DFT results

3C-SiC (F-43m), Ti on C's site / HSE06 (remark: a lower state may be missing; this method missed its lab check on levels) / emission width at 300 K (hole capture at charge +1): 0.34 eV
rutile SnO2 (P42/mnm), Mn on Sn's site / HSE06 (remark: this method missed its lab check on levels) / emission width at 300 K (hole capture at charge -1): 0.67 eV